DFT results

crystal; symmetry; system; method; remark; result
SiF3-SnH3(aq); -; before any attack on the bond shown by the dash; ωB97M-V/SMD//B3LYP-D4; -; "Wiberg bond index of the Si–Sn bond to the leaving group 0.90; IAO-derived charge of the silicon center 1.60 e; IAO charge q(Sn) of the leaving atom 0.53 e; highest occupied molecular orbital (HOMO) energy -10.569 eV; E_LUMO (possibly a diffuse state) 0.717 eV"
GeH4 adsorbed on bare Si(100), with buckled dimers (p(2×2)); -; coverage 0.85 per nm², intact; ωB97M-V//r2SCAN+rVV10; "the same calculation in r2SCAN+rVV10 missed its lab check; at best metastable, as a reacted form is lower in r2SCAN+rVV10"; energy of adsorption, negative when adsorption is favorable -0.54 eV
zinc-blende indium monophosphide; -; interstitial arsenic; r2SCAN+rVV10; the guest may have taken a host atom's site; "arsenic Bader net charge at a total defect charge of +2 -0.63 e; arsenic Bader net charge at a total defect charge of +1 -0.69 e; arsenic Bader net charge at a total defect charge of 0 -0.82 e"
a free-standing (001) film of 3 cation layers cut from polar orthorhombic (Pca21) Hf0.5Zr0.5O2; -; polar axis c, Hf and Zr in alternate planes, 1×2 cell, with 1 × (O²⁻ added on the positive face and O²⁻ taken off on the negative face) per 53 Å² cell, faces named by its polarization as cut; r2SCAN on r2SCAN+rVV10 geometries; not checked against measurements; bulk energy of the parent phase with respect to monoclinic P21/c bulk 55.3 meV per cation
gas-phase dissociation InBr3(NHMe2) → InBr3 + HNMe2; -; -; r2SCAN-D4//ωB97X-D3(BJ); not checked against measurements; bond dissociation energy at 0 K 1.41 eV
cubic Rh (metallic rhodium); Fm-3m, cubic; substitutional zirconium; r2SCAN; -; "ΔV_rel, 216-site supercell 6.6 Å³; separation between the defect atom and its nearest Rh neighbour 2.72 Å; QTAIM charge of the Zr defect atom 1.73 e"
aqueous-phase reaction between H2O2 and Hf(NH2)3(NHHf(NH2)3) producing Hf(NH2)4 and Hf(NH2)3(OOH); -; undissociated molecules at 1 mol/L in pure water, no explicit solvent; ωB97M-V/SMD//B3LYP-D4; checked against only a few measurements; "Gibbs free energy change for the reaction at 25 °C -63.6 kJ/mol; electronic reaction energy -60.2 kJ/mol"
tetragonal Hf0.5Zr0.5O2 (P42/nmc) whose O sites are 3.12% vacant, uncompensated; -; clamped to the polar phase's (111) plane at -2% biaxial strain, in its own lowest orientation, one quasi-random Hf16Zr16O62 cell; PBEsol; "not checked against measurements; the tetragonal cell is distorted, and is tetragonal only on average; the atoms moved further after the cell was relaxed, which leaves some stress"; "minimum pseudocubic lattice parameter 5.044 Å; intermediate edge length of the pseudocubic cell 5.044 Å; longest edge of the pseudocubic cell 5.184 Å"